Simulation summary

Calculations on Au1 Cu1 K2 Te2 [C2/m, no. 12] with DFT-LDA (remark: without LO-TO splitting) yield a highest optical phonon frequency at Γ of 286 cm⁻¹.
With PET-OMat-S (machine-learned potential), we obtain for Fe5 Ge2 Mo1 [P-4m2, no. 115] a Voigt–Reuss–Hill shear modulus of 62.08 GPa, a modulus of elasticity (Hill average) of 161.9 GPa, a maximum phonon frequency at Γ (simulation cell) of 326.2 cm⁻¹, an isotropic Poisson ratio (VRH) of 0.304, a longitudinal sound speed in the polycrystalline material of 5.076 km/s and a speed of sound (shear waves, polycrystal) of 2.695 km/s.
Calculations on Au4 S1 Se3 Sn2 Te2 [P1, no. 1] with DFT (r2SCAN) yield a softest optical mode frequency at q = 0 (negative if unstable) of 32.97 cm⁻¹.
With HISS, we obtain for FeGe2 [Fmmm] an average volume per atom of 14.9 A^3/atom.